Simulation summary

the indium gallium aluminum nitride InGaAlN3 in Cm was studied in PET-OMat-S (machine-learned potential), where its lowest optical phonon at the zone centre (negative if imaginary) equals 138.8 cm⁻¹. Experiment gives SiO2 (alpha, P3121) a formation enthalpy of -910.94 kJ/mol (298 K). high tridymite (silica) was studied in DFT (PBE), where its formation energy equals -2.68 eV per atom.